Simulation summary

DFT-r2SCAN predicts that Na2ZnSiTe4 (#82) has a volume of 32.9 Å3/atom.
MACE-MPA-0 (machine-learned potential) predicts that Mg3ScAg4 (#123) has a compression modulus of 59 GPa.
DFT-r2SCAN predicts that PdCu2Al (#123) has a D_calc of 8.380 g/cm3, an average nearest-neighbour interatomic distance of 2.594 Å, a lattice parameter a of 3.668 Å, a lattice constant c of 3.837 Å and an average distance from the Al site to its 12 nearest neighbors of 2.634 Å.
DFT (LDA) predicts that TeAsI (#186) has a lowest q = 0 optical phonon frequency ν_opt (minus sign if imaginary) of 24.05 1/cm.
DFT-PBEsol gives HfTa5C6 (#164) (remark: without LO-TO splitting) an ω_max(Γ) of 686 1/cm.
DFT-PBEsol gives V6SiAs (#200) (remark: doubtful) a λep of 1.358 and a conduction-electron mean free path at 300 K of 1.262 nm.
DFT-r2SCAN predicts that AuVO3 (#148) has an E_f of -1.53 eV per atom.
DFT-r2SCAN gives HfW2ZrSi4 (Pm) a D_calc of 9.925 g/cm3, an average nearest-neighbour interatomic distance of 2.564 Å, a lattice parameter a of 4.964 Å, a unit cell dimension b of 4.047 Å, a lattice constant c of 6.243 Å and a β (conventional cell) of 90.19 °.
DFT-r2SCAN predicts that Si5C3Ge2 (#119) has a compression modulus of 145 GPa.
mBEEF predicts that Ti4RhPd (#123) has an E_f of -0.61 eV per atom.
r2SCAN+D3(BJ) predicts that MgZn4SeTe4 (#44) (remark: without LO-TO splitting) has an ω_max(Γ) of 311 1/cm.
DFT (LDA) predicts that YBiO4 (#15) has a calculated band-gap energy of 0.69 eV.